Calculated properties

α-quartz SiO2(10-10) with 7.6 vicinal silanols per nm², Cl atom (bonded to Hf; 2.3 Å above the adsorbate-free surface's top heavy atom; one of 3 alike) of intact adsorbed HfCl4, coverage 0.76 per nm²; r²SCAN+rVV10; chlorine–hafnium bond length 2.32 Å
hydroxylated (-111) surface of monoclinic HfO2 with 2.3 terminal and 2.3 bridging OH groups per nm², Cl atom (bonded to Hf of the surface) of reacted PCl3 (split into Cl2P (on Hf and O) and Cl (on Hf)), coverage 0.76 × 10¹⁴ cm⁻²; r²SCAN+rVV10 (remark: other products may be lower); d(Cl–Hf_surf) 2.47 Å; height above the topmost non-hydrogen atom of the adsorbate-free surface 0.9 Å
bare zinc-blende ZnS(110), Cl atom (bonded to Hf, and to Zn of the surface; one of 2 alike) of intact adsorbed HfCl4, coverage 0.82 × 10¹⁴ cm⁻²; r²SCAN+rVV10; chlorine–hafnium bond length 2.49 Å; d(Cl–Zn_surf) 2.38 Å; height above the topmost non-hydrogen atom of the adsorbate-free surface 1.7 Å
bixbyite (Ia-3) In2O3 with a hydroxylated (111) face carrying bridging OH at an areal density of 3.4 nm⁻², Cl atom (in Cl3Hf; bonded to Hf, and to In of the surface) of reacted HfCl4 (split into Cl3Hf (on In and O) and Cl (on In)), coverage 0.56 × 10¹⁴ cm⁻²; r²SCAN+rVV10 (remark: other products may be lower); chlorine–hafnium bond length 2.48 Å; d(Cl–In_surf) 2.80 Å; height above the topmost non-hydrogen atom of the adsorbate-free surface 1.5 Å